DFT results

LaSi2 (I41/amd), 0.2 at.% excess La by PBEsol + dilute-defect thermodynamics (remark: the same calculation in r2SCAN missed its lab check on diffusion in compounds; a lower path may exist) → Q_eff (La vacancy, ∥ c, 300 °C), formation plus migration 6.39 eV, effective activation energy for divacancy-mediated diffusion along the c axis at 300 °C (formation + migration) 4.90 eV, effective activation energy of La interstitial diffusion along the c axis at 300 °C (formation + migration) 6.03 eV, effective activation energy of Si interstitial diffusion along the c axis at 300 °C (formation + migration) 4.43 eV